formula & space group & system & method & remark & result \\
\hline
NaAuSe & Cmme & - & MACE-MPA-0 (machine-learned potential) & - & lowest q = 0 optical phonon frequency ν_opt (minus sign if imaginary) 46.61 cm^-1 \\
ordered TaTe0.25S1.75 & R3m, #160 & - & r²SCAN+rVV10 & - & cell volume per atom 21 Å3/atom \\
Pt4Zr2HfGe4 & Immm, #71 & under an applied pressure of 6 GPa & DFT (r2SCAN) & - & longest center-to-vertex distance in the Zr coordination polyhedron 3.221 Å; (V − V_0)/V_0 -3.041 % \\
Pd2PtFe2Mn & P4mm, #99 & - & DFT (PBEsol) & - & N(E) within ~0.4 eV of E_F 0.835 states/eV per atom; largest atomic spin magnetic moment 3.612 Bohr magnetons \\
Ag3Ni4 & I4/mmm, #139 & - & PET-OMat-S (machine-learned potential) & - & bulk elastic modulus 133 GPa \\
Sc5Rh4Cu & P4/mmm & - & SG4 & - & N(E) within ~0.2 eV of E_F 0.429 states/eV per atom \\
ordered Ge1.5Si1.5N4 & P-6, #174 & - & PET-OMAD-S (machine-learned potential) & - & cell volume per atom 11 Å3/atom \\
Pb2CdTe3 & I4/mmm & - & SevenNet-0 (machine-learned potential) & without LO-TO splitting & top zone-centre optical mode 127 cm^-1 \\
FeMnCo2Ni8 & P-31m & - & r²SCAN-L & - & N(E) within ~0.4 eV of E_F 1.042 states/eV per atom; spin polarisation near the Fermi level -57.53 %; largest atomic spin magnetic moment 3.221 Bohr magnetons \\
Mo2W2SSe7 & P3m1, #156 & +1% biaxial strain parallel to (0001) & DFT-LDA & - & conduction-band effective mass 0.66 m0 \\
KRb2As & P6_3/mmc, #194 & +0.5% biaxial strain parallel to (0001) & r²SCAN-L & doubtful: the gap is so narrow that the bands may be crossed or inverted & calculated direct band gap 0.229 eV \\
NiRu3Ge4 & Pm, #6 & - & MACE-MPA-0 (machine-learned potential) & - & lowest q = 0 optical phonon frequency ν_opt (minus sign if imaginary) 97.15 cm^-1 \\
InYAl & P-62m & - & DFT (r2SCAN) & - & cell volume per atom 23 Å3/atom \\
MoNi3Si5 & P3m1 & - & PET-OMat-S (machine-learned potential) & - & heat of formation -0.3 eV per atom \\
CuSb & P2_1/m, #11 & under an applied pressure of 2 GPa & rMS-RPBEl & - & N(E) within ~0.2 eV of E_F 0.397 states/eV per atom; Fermi-surface average of v_F 9.889 10⁵ m/s \\
Pb4ZnSeTe4 & I4/mmm & - & DFT (PBEsol) & - & Debye temperature (elastic) 176.9 K \\
hcp Cd & - & under an applied pressure of 4.5 GPa & optB88-vdW & without LO-TO splitting & top zone-centre optical mode 142 cm^-1 \\
AlGaIn2O6 & Cm, #8 & +0.5% biaxial strain parallel to (010) & PBE0@PBE & - & calculated electronic band gap 4.0 eV \\
InAl2B2BiSb4 & Imm2, #44 & - & MS-PBEl & - & N(E) within ~0.2 eV of E_F 0.079 states/eV per atom \\
GaPu & I4/mmm, #139 & - & WC & - & net magnetization 2.7 Bohr magnetons per atom \\
LaTa2Fe3 & P4/mmm & spins ferromagnetic & BEEF-vdW & - & net magnetization 0.0 Bohr magnetons per atom \\
Lu3O4Br & P4/mmm & - & hybrid DFT (HSE06) & - & calculated direct band gap 2.928 eV \\
Ru5Co3Ni2 & Amm2, #38 & Amm2 ordering, 30% unlike pairs & PBEsol+DMFT & - & largest lasting magnetic moment of any d shell in the paramagnetic regime 0.781 Bohr magnetons; instantaneous d-shell moment (maximum over sites) 1.640 Bohr magnetons; quasiparticle mass enhancement 1.753 \\
Fe7InN2 & P4/mmm & - & PBEsol+DMFT & - & largest lasting magnetic moment of any d shell in the paramagnetic regime 2.591 Bohr magnetons; instantaneous d-shell moment (maximum over sites) 2.816 Bohr magnetons \\